DFT results

When Mo1 P1 (P$\bar{6}$m2, hexagonal) (-1.5% strain along [11$\bar{2}$0], no Poisson relaxation) is calculated with PET-OMAD-S (machine-learned potential), the total energy per atom referenced to zero strain is 3.066 meV/atom and the uniaxial stress σ (positive in tension) is -4.770 GPa.
When Au1 Ge1 La1 (P6$_3$mc, hexagonal) (+1.5% (0001) biaxial strain) is calculated with DFT-PBE, the total energy per atom referenced to zero strain is 5.219 meV/atom and the mean in-plane stress (negative in compression) is 2.178 GPa.
We ran DFT-r2SCAN on CaF2-type PtGa$_2$ (+2% (110) biaxial strain) (remark: doubtful) and found that its total energy per atom referenced to zero strain is 4.027 meV/atom.
When Mg1 O1 (-1% (110) biaxial strain) is calculated with rigid-ion Morse (force field), the total energy per atom referenced to zero strain is 2.058 meV/atom and the mean in-plane stress (negative in compression) is -3.504 GPa.
We ran PBE+D3(BJ) on ordered Ge$_{0.75}$Si$_{0.25}$ (P3m1, trigonal) (-4.5% (0001) biaxial strain) and found that its total energy per atom referenced to zero strain is 56.62 meV/atom and its mean in-plane stress (negative in compression) is -9.727 GPa.
We ran r2SCAN+D3(BJ) on Ge1 S1 Se1 (P3m1, trigonal) (-1% [0001] uniaxial strain) and found that its total energy per atom referenced to zero strain is 0.332 meV/atom and its uniaxial stress σ (positive in tension) is -0.305 GPa.
We ran MACE-MPA-0 (machine-learned potential) on hcp Y (+0.75% (11$\bar{2}$0) biaxial strain) and found that its total energy per atom referenced to zero strain is 0.990 meV/atom and its mean in-plane stress (negative in compression) is 0.648 GPa.
We ran PET-OMAD-S (machine-learned potential) on antifluorite Na2Se (Fm-3m) (-3% uniaxial strain along [001]) and found that its total energy per atom referenced to zero strain is 2.716 meV/atom and its uniaxial stress σ (positive in tension) is -1.129 GPa.
We ran r2SCAN+D3(BJ) on RbN3 (P4/mmm) (+3% biaxial strain in the (100) plane, other dimensions held) and found that its total energy per atom referenced to zero strain is 5.807 meV/atom and its mean in-plane stress (negative in compression) is 1.820 GPa.
We ran DFT (LDA) on Rb (Im$\bar{3}$m, cubic) (-1.6% (001) biaxial strain) (remark: doubtful: the k-mesh, or the interpolation on it, may be too coarse) and found that its total energy per atom referenced to zero strain is -1.294 meV/atom and its mean in-plane stress (negative in compression) is 0.068 GPa.
We ran DFT-PBEsol on ceria (CeO$_2$) (-1% (001) biaxial strain) and found that its total energy per atom referenced to zero strain is 3.674 meV/atom and its mean in-plane stress (negative in compression) is -4.114 GPa.
When In1 P1 (-1% (111) biaxial strain) is calculated with Vashishta (force field), the total energy per atom referenced to zero strain is 2.127 meV/atom and the mean in-plane stress (negative in compression) is -1.367 GPa.